| compound | space group | functional | remark | excess enthalpy over a mechanical mixture of C2/m Sr2Ni2As2N and C2/m Sr2Ni2Sb2N [meV per atom] |
|---|---|---|---|---|
| triclinic Sr2Ni2SbAsN | P1, triclinic | r2SCAN+rVV10 | doubtful: it includes the strain energy of another functional's geometry | 18.48 |